DFT results

compound & symmetry & system & method & remark & result \\
\hline
polar-oriented Al0.25Ga0.75N with Si3N4 overlayers & - & N atom (bonded to 2 Al at 1.83 to 2.02 Å and 2 Ga at 1.90 Å; 4.6 Å from the defect's centre; 1.3 Å into the Al0.25Ga0.75N from the interface at the N face (000-1) of Al0.25Ga0.75N) at an N vacancy (charge 0; spin moment 1 μB; 5.8 Å into the Al0.25Ga0.75N from the interface at the N face (000-1) of Al0.25Ga0.75N) in a stack & HSE06 ΔSCF & atoms' shifts narrowly missed their lab check; one small model of the interface; the mean of any spin-split line & N 1s CLS vs. the mean BE in the defect-free Al0.25Ga0.75N interior -0.29 eV \\
GaN & - & Tc-on-Ga substitution, charge 0, atom: N with 3 Ga at 1.94 to 1.95 Å and 1 Tc at 2.00 Å, 2.0 Å from the defect & r2SCAN ΔSCF & such values missed their lab check & ΔE_B(N 1s) relative to the perfect crystal -0.05 eV; initial-state term of ΔE_B(N 1s) (defective minus perfect crystal) 0.15 eV; core-hole screening component of the nitrogen 1s XPS chemical shift vs. the defect-free crystal -0.20 eV \\
adsorbate-free Ru (0001) facet & - & N atom (in C8H24N4Ta; bonded to 2 C and Ta; N-C 1.44 to 1.46 Å, N-Ta 2.05 Å) of reacted Ta(NMe2)5 (split into C8H24N4Ta (on Ru) and C2H6N (on Ru)), adsorbed at a surface density of 0.99 × 10¹⁴ per cm² & r2SCAN ΔSCF on r2SCAN+rVV10 geometries & not checked against measurements; other products may be lower & core-level N 1s binding-energy shift (relative to N bonded to 2 C and Ta in gaseous Ta(NMe2)5, a mean over 5 such atoms, after adding the adsorbate-free surface's work function) 0.17 eV; initial-state part of the N 1s shift (relative to N bonded to 2 C and Ta in gaseous Ta(NMe2)5, a mean over 5 such atoms, after adding the adsorbate-free surface's work function) 2.17 eV; final-state (screening) part of the N 1s shift (relative to N bonded to 2 C and Ta in gaseous Ta(NMe2)5, a mean over 5 such atoms, after adding the adsorbate-free surface's work function) -2.00 eV \\
adsorbate-free Al (111) facet & - & N atom (bonded to 2 H and N) of intact adsorbed N2H4, adsorbed at a surface density of 0.91 × 10¹⁴ per cm² & PBEsol ΔSCF on r2SCAN+rVV10 geometries & not checked against measurements & N 1s CLS (reference: N bonded to 2 H and N in N2H4 gas, adsorbate-free surface WF added) -1.71 eV \\
polar-oriented GaN with Si3N4 overlayers & - & N atom (bonded to 2 Si at 1.65 to 1.66 Å with an angle of 142°; 3.3 Å from the defect's centre; 2.1 Å into the amorphous Si3N4 from the interface at the N face (000-1) of GaN) at an N vacancy (charge +1; 5.3 Å into the amorphous Si3N4 from the interface at the N face (000-1) of GaN) in a stack & r2SCAN ΔSCF on HSE06 geometries & atoms' shifts narrowly missed their lab check; one small model of the interface; includes a wider rearrangement of the stack; atoms move off their sites; a bond of the stack has broken; includes this model's interface dipole & N 1s CLS vs. the mean BE in the defect-free GaN interior -1.50 eV \\
germanium & - & (Bi_Ge–N_Ge) defect complex, at the measured lattice, charge 0, atom: N with 3 Ge at 1.95 to 1.96 Å, part of the defect & HSE06 ΔSCF on r2SCAN geometries & such values missed their lab check; one k-point can split like atoms by about 0.3 eV & N 1s binding energy minus that of nitrogen substituting for germanium in charge state -1 0.28 eV \\
polar-oriented Al0.25Ga0.75N with SiO2 overlayers & - & N atom (bonded to 1 H at 1.01 Å, 1 Al at 1.91 Å and 2 Ga at 1.97 Å; bonded to the added H; 6.1 Å into the Al0.25Ga0.75N from the interface at the N face (000-1) of Al0.25Ga0.75N) at interstitial H (charge +1; 5.1 Å into the Al0.25Ga0.75N from the interface at the N face (000-1) of Al0.25Ga0.75N) in a stack & r2SCAN ΔSCF on HSE06 geometries & atoms' shifts narrowly missed their lab check; one small model of the interface & N 1s BE shift vs. the same atom without the defect 1.24 eV \\
amorphous Al2O3 with 7.2 OH groups/nm² & - & N atom (bonded to 2 C and W; accepting an H bond from O) of intact adsorbed W(NtBu)2(NMe2)2, adsorbed at a surface density of 0.45 × 10¹⁴ per cm² & r2SCAN ΔSCF on r2SCAN+rVV10 geometries & not checked against measurements; one small patch, and a learned potential made the glass; the surface is metastable, as it has a lower form; at best metastable, as a reacted form is lower & N 1s core-level shift relative to N bonded to 2 C and W in gas-phase W(NtBu)2(NMe2)2 -0.53 eV; initial-state part of the N 1s shift (relative to N bonded to 2 C and W in gaseous W(NtBu)2(NMe2)2) 0.11 eV; final-state (screening) part of the N 1s shift (relative to N bonded to 2 C and W in gaseous W(NtBu)2(NMe2)2) -0.64 eV \\
adsorbate-free Co (0001) facet & - & N atom (bonded to 2 C and Si; one of 3 alike) of intact adsorbed SiH(NMe2)3, adsorbed at a surface density of 1.19 × 10¹⁴ per cm² & PBEsol ΔSCF on r2SCAN+rVV10 geometries & not checked against measurements; at best metastable, as a reacted form is lower; the hole is probably overscreened in this small cell & ΔBE(N 1s) vs. N bonded to 2 C and Si in SiH(NMe2)3(g) (adsorbate-free surface work function added) 0.15 eV \\
Cl/Si(100)-(2×1) (1 ML, one Cl per dimer atom) & - & N atom (in C6H18AlN3; bonded to 2 C and Al, and to Si of the surface) of reacted Al(NMe2)3 (turned into C6H18AlClN3 (with Cl from the slab, on Si)), adsorbed at a surface density of 0.85 × 10¹⁴ per cm² & r2SCAN ΔSCF on r2SCAN+rVV10 geometries & not checked against measurements; other products may be lower & N 1s core-level shift vs. N bonded to 2 C and Al in gaseous tris(dimethylamido)aluminum 1.13 eV; initial-state part of the N 1s shift (relative to N bonded to 2 C and Al in gaseous Al(NMe2)3) 3.08 eV; final-state (screening) part of the N 1s shift (relative to N bonded to 2 C and Al in gaseous Al(NMe2)3) -1.95 eV \\
wurtzite AlN & P63mc & Zr on Al's site next to interstitial H, charge 0, atom: N with 3 Al at 1.86 to 1.91 Å and 1 Zr at 2.05 Å, 2.1 Å from the defect & r2SCAN ΔSCF & such values missed their lab check & ΔE_B(N 1s) relative to the perfect crystal -0.25 eV; initial-state term of ΔE_B(N 1s) (defective minus perfect crystal) -0.02 eV; core-hole screening component of the nitrogen 1s XPS chemical shift vs. the defect-free crystal -0.23 eV \\
bare, unpassivated (110) InP & - & N atom (in C6H18N3Ti; bonded to 2 C and Ti; one of 2 alike) of the adsorbed product of the step Ti(NMe2)4 → Ti(NMe2)3* + NMe2*, adsorbed at a surface density of 0.68 × 10¹⁴ per cm² & HSE06 ΔSCF on r2SCAN+rVV10 geometries & not checked against measurements; the product may have lower forms & N 1s XPS chemical shift vs. N bonded to 2 C and Ti in gas-phase Ti[N(CH3)2]4 0.55 eV \\